First-principles data

DFT (r2SCAN) gives the vacancy left by removing one Si atom from the Pd/Si-terminated (10-10) surface of Fe2P-type Pd2Si (unreconstructed, termination with the lowest surface energy) (remark: not checked against measurements; the crystal distorts easily, so it may depend on the cell) an E_form^eff (T = 300 °C, vs. bulk crystal at exact stoichiometry) of 0.58 eV.